Simulation summary

We ran LDA (VWN) on YIrAl₂ (space group Cmcm, #63) and found that its density of states within about 0.2 eV of the Fermi level is 0.646 states/eV per atom. When A15 Nb₃In ((110) plane strained biaxially by +1%, remaining dimensions unchanged) is calculated with DFT (r2SCAN), the density of states within about 0.2 eV of the Fermi level is 1.508 states/eV per atom, the energy relative to the unstrained cell is 3.762 meV/atom and the mean in-plane stress, positive in tension is 3.068 GPa. We ran hybrid DFT (HSE06) on LaIrZn (space group P6̄m2, #187) and found that its density of states within about 0.2 eV of the Fermi level is 0.428 states/eV per atom. When Ta2Pd (space group I4/mcm) (on the lattice of Ta2Ni) is calculated with DFT-PBEsol, the density of states within about 0.2 eV of the Fermi level is 0.911 states/eV per atom, the Drude plasma energy (mean over directions) is 4.171 eV, the Drude plasma energy (in the basal plane) is 3.815 eV, the Drude plasma energy (along c) is 4.804 eV, the resistivity times mean free path, ρλ (mean over directions) is 9.699 10⁻¹⁶ Ω m² and the resistivity times mean free path, ρλ (in the basal plane) is 10.66 10⁻¹⁶ Ω m². We ran rev-vdW-DF2 on PtSeTe (space group C2/m, #12) and found that its density of states within about 0.2 eV of the Fermi level is 0.392 states/eV per atom. We ran BLYP on Cd4S2SeTe (space group I-4m2) (at 1.5 GPa) and found that its density of states within about 0.2 eV of the Fermi level is 0.263 states/eV per atom. When Ru₃Cu₂Al₅ (space group P4/mmm, #123) is calculated with hybrid DFT (HSE06), the density of states within about 0.2 eV of the Fermi level is 0.268 states/eV per atom. When Sc2SiGe (space group Amm2) is calculated with N12-SX, the density of states within about 0.2 eV of the Fermi level is 0.367 states/eV per atom and the mean Fermi velocity is 6.211 10⁵ m/s. When CrCo₂Al (space group Fm3̄m, #225) ((001) plane strained biaxially by +2%, remaining dimensions unchanged) is calculated with DFT (r2SCAN), the density of states within about 0.2 eV of the Fermi level is 0.647 states/eV per atom, the mean Fermi velocity is 2.042 10⁵ m/s, the spin polarisation near the Fermi level is 83.16 %, the largest spin moment on one atom is 1.622 μB, the energy relative to the unstrained cell is 12.78 meV/atom and the mean in-plane stress, positive in tension is 8.541 GPa. When ditungsten nitride (W₂N) (space group Pnnm, #58) (fixed Nb₂N cell) is calculated with OFR2, the density of states within about 0.2 eV of the Fermi level is 0.565 states/eV per atom. When ZrIr₂Zn (space group P4/mmm, #123) (biaxial ε_∥ = +0.75%, (110) plane) is calculated with hybrid DFT (HSE06), the density of states within about 0.2 eV of the Fermi level is 0.166 states/eV per atom, the mean Fermi velocity is 5.597 10⁵ m/s, the energy relative to the unstrained cell is 2.296 meV/atom and the mean in-plane stress, positive in tension is 3.030 GPa. We ran DFT (r2SCAN) on ZnCu₇ (space group Fm3̄m, #225) and found that its density of states within about 0.2 eV of the Fermi level is 0.298 states/eV per atom. When Pt₂Cu (space group I4/mmm, #139) is calculated with DFT (r2SCAN), the density of states within about 0.2 eV of the Fermi level is 1.168 states/eV per atom, the mean Fermi velocity is 3.644 10⁵ m/s, the Drude plasma energy (mean over directions) is 6.778 eV, the Drude plasma energy (in the basal plane) is 7.309 eV, the Drude plasma energy (along c) is 5.567 eV and the resistivity times mean free path, ρλ (mean over directions) is 5.936 10⁻¹⁶ Ω m². We ran optB88-vdW on TiPt₂Se₄Te₂ (space group P3̄m1, #164) and found that its density of states within about 0.2 eV of the Fermi level is 0.436 states/eV per atom, its spin polarisation near the Fermi level is 26.55 % and its largest spin moment on one atom is 0.168 μB. When PtNi₅ (space group P4/mmm, #123) (fixed CoNi₅ cell) is calculated with WC, the density of states within about 0.2 eV of the Fermi level is 1.558 states/eV per atom, the spin polarisation near the Fermi level is -71.23 % and the largest spin moment on one atom is 0.676 μB. When Ga2Al2N3Sb (space group Cmm2) is calculated with DFT-PBEsol, the density of states within about 0.2 eV of the Fermi level is 0.325 states/eV per atom. When BaMg₄La (space group F4̄3m, #216) is calculated with AM05, the density of states within about 0.2 eV of the Fermi level is 0.954 states/eV per atom. When CaRu₂GeAs (space group I4mm, #107) is calculated with optB86b-vdW, the density of states within about 0.2 eV of the Fermi level is 0.561 states/eV per atom. We ran optB86b-vdW on Hf₃TiN₃ (space group R3m, #160) and found that its density of states within about 0.2 eV of the Fermi level is 0.682 states/eV per atom. When AlBNP (space group Pmm2, #25) (+2.4% uniaxial strain parallel to [001]) is calculated with HISS, the density of states within about 0.2 eV of the Fermi level is 0.146 states/eV per atom. We ran PBEsol+U on NdCoSi₃ (space group I4mm, #107) and found that its density of states within about 0.2 eV of the Fermi level is 0.371 states/eV per atom, its spin polarisation near the Fermi level is 9.55 % and its largest spin moment on one atom is 2.905 μB. We ran r2SCAN-L on In₄GeS₃ (space group I4/mmm, #139) (+2% uniaxial strain parallel to [100]) and found that its density of states within about 0.2 eV of the Fermi level is 0.259 states/eV per atom. We ran DFT-PBEsol on ditantalum silicide (Ta₂Si) (space group P3̄m1, #164) (biaxial ε_∥ = -3%, (101̄0) plane) and found that its density of states within about 0.2 eV of the Fermi level is 0.415 states/eV per atom, its mean Fermi velocity is 5.349 10⁵ m/s, its energy relative to the unstrained cell is 14.46 meV/atom and its mean in-plane stress, positive in tension is -5.014 GPa. We ran DFT (LDA) on SrYZn (space group I4/mmm, #139) and found that its density of states within about 0.2 eV of the Fermi level is 1.559 states/eV per atom. When Sn2NbS3Se3 (space group P3m1) (at 2 GPa) is calculated with BEEF-vdW, the density of states within about 0.2 eV of the Fermi level is 0.318 states/eV per atom. When ScRh₃B₂ (space group P6/mmm, #191) (shear strain of +4.5% between the [0001] and [11̄00] directions) is calculated with DFT-PBEsol, the density of states within about 0.2 eV of the Fermi level is 0.434 states/eV per atom, the energy relative to the unstrained cell is 9.114 meV/atom and the shear stress is 5.219 GPa. When Mn₅SSe₃Te (space group R3m, #160) is calculated with DFT (LDA) (remark: not the ground state), the density of states within about 0.2 eV of the Fermi level is 0.395 states/eV per atom, the spin polarisation near the Fermi level is -80.69 % and the largest spin moment on one atom is 4.836 μB. We ran DFT-PBEsol on Sc₃Rh₂Zn (space group P4/mmm, #123) and found that its density of states within about 0.2 eV of the Fermi level is 0.478 states/eV per atom, its shear modulus (Hill average) is 53.31 GPa, its Young's modulus (Hill average) is 139.2 GPa, its elastic constant C11 is 187.2 GPa, its elastic constant C12 is 95.27 GPa and its elastic constant C13 is 88.05 GPa. We ran LDA+SOC on Rh₇Co (space group Fm3̄m, #225) (remark: not the ground state) and found that its density of states within about 0.2 eV of the Fermi level is 1.491 states/eV per atom, its largest spin moment on one atom is 1.651 μB and its largest orbital moment on one atom, in size is 0.091 μB. We ran DFT (LDA) on Au2Sn (space group I4/mcm) (remark: doubtful) and found that its density of states within about 0.2 eV of the Fermi level is 0.334 states/eV per atom. When HfPd₆Zn (space group P4/mmm, #123) (biaxial ε_∥ = +0.75%, (001) plane) is calculated with WC, the density of states within about 0.2 eV of the Fermi level is 0.826 states/eV per atom. When NbMo₂ (space group P4/mmm, #123) is calculated with DFT (LDA) (remark: doubtful), the density of states within about 0.2 eV of the Fermi level is 0.508 states/eV per atom.